With DFT (PBEsol), we obtain for ErNbO4 (space group I-4m2) (-2% biaxial strain in the (001) plane) a lattice strain perpendicular to the (001) planes of 2.794 %.
Calculations on LaFePtGe₂ (space group I4̄m2) (biaxial ε∥ = +1.5%, (001) plane) with DFT (PBE) yield a lattice strain perpendicular to the (001) planes of -1.516 %.
With DFT (PBEsol), we obtain for Rb₂MnF₄ (space group I4/mmm) (biaxial ε∥ = +1.5%, (001) plane) a lattice strain perpendicular to the (001) planes of -1.119 %.
Calculations on RuNiAl₂ (space group P4/mmm) (biaxial ε∥ = -1%, (001) plane) with DFT (PBEsol) yield a lattice strain perpendicular to the (001) planes of 0.781 %.
With DFT (PBEsol), we obtain for In₂AlNSb₂ (space group I4̄m2) (biaxial ε∥ = -3%, (001) plane) a lattice strain perpendicular to the (001) planes of 4.834 %.
With DFT (PBE), we obtain for BaNiSnTe₄ (space group I4̄) (biaxial ε∥ = +1.5%, (001) plane) a lattice strain perpendicular to the (001) planes of -1.210 %.
Calculations on ScBa₂BiO₆ (space group P4/mmm) (biaxial ε∥ = +1.5%, (001) plane) with DFT (PBEsol) yield a lattice strain perpendicular to the (001) planes of -0.779 %.
With DFT (r2SCAN), we obtain for stannite Cu₂CdGeSe₄ (biaxial ε∥ = -3.6%, (001) plane) a lattice strain perpendicular to the (001) planes of 4.808 %.
With DFT-LDA, we obtain for Pb2HfTiO6 (space group P4mm) (-1.5% biaxial strain in the (001) plane) a lattice strain perpendicular to the (001) planes of 2.035 %.
Calculations on LaIrGe₃ (space group I4mm) (biaxial ε∥ = +1%, (001) plane) with DFT (r2SCAN) yield a lattice strain perpendicular to the (001) planes of -0.823 %.
Calculations on ordered Ta₂.₅Nb₀.₅Sb (space group P4̄m2) (biaxial ε∥ = +1%, (001) plane) with DFT (r2SCAN) yield a lattice strain perpendicular to the (001) planes of -0.549 %.
Calculations on Li₂CaGeO₄ (space group I4̄2m) (biaxial ε∥ = -1.5%, (001) plane) with DFT (PBEsol) yield a lattice strain perpendicular to the (001) planes of 2.620 %.
With DFT (PBE), we obtain for NbW2 (space group I4/mmm) (+1.6% biaxial strain in the (001) plane) a lattice strain perpendicular to the (001) planes of -1.274 %.
Calculations on Mg3F2Br4 (space group I4/mmm) (+1.2% biaxial strain in the (001) plane) with DFT (PBEsol) yield a lattice strain perpendicular to the (001) planes of -0.182 %.
With DFT (PBEsol), we obtain for BaCaCr2O6 (space group P4/mmm) (-3% biaxial strain in the (001) plane) (remark: not the ground state) a lattice strain perpendicular to the (001) planes of 3.687 %.
Calculations on Cs2PdI6 (space group I4/mmm) (-1% biaxial strain in the (001) plane) with DFT (PBEsol) yield a lattice strain perpendicular to the (001) planes of 0.238 %.
With DFT (PBE), we obtain for EuNi₂As₂ (space group I4/mmm) (biaxial ε∥ = +0.8%, (001) plane) a lattice strain perpendicular to the (001) planes of -0.884 %.
With DFT (PBEsol), we obtain for ordered TiPtGe₀.₅Si₀.₅ (space group P4̄m2) (biaxial ε∥ = -0.75%, (001) plane) a lattice strain perpendicular to the (001) planes of 0.931 %.
Calculations on Ba₃TaTi₂O₉ (space group P4/mmm) (biaxial ε∥ = +1%, (001) plane) with DFT (r2SCAN) yield a lattice strain perpendicular to the (001) planes of -0.710 %.
With DFT (PBEsol), we obtain for stannite Cu₂ZnSnSe₄ (biaxial ε∥ = +1.6%, (001) plane) a lattice strain perpendicular to the (001) planes of -2.083 %.
With DFT (PBEsol), we obtain for ordered Ga₀.₈₇₅Al₀.₁₂₅P (space group P4̄m2) (biaxial ε∥ = -2.4%, (001) plane) a lattice strain perpendicular to the (001) planes of 2.156 %.
Calculations on HfZr₂GeO₈ (space group I4̄) (biaxial ε∥ = +0.5%, (001) plane) with DFT (PBEsol) yield a lattice strain perpendicular to the (001) planes of -0.333 %.
Calculations on MgLuIn₃Tl₃ (space group P4̄m2) (biaxial ε∥ = -0.5%, (001) plane) with DFT (PBEsol) yield a lattice strain perpendicular to the (001) planes of 0.711 %.
Calculations on Ca₂CoAg (space group P4/mmm) (biaxial ε∥ = +1%, (001) plane) with DFT (PBEsol) yield a lattice strain perpendicular to the (001) planes of -1.298 %.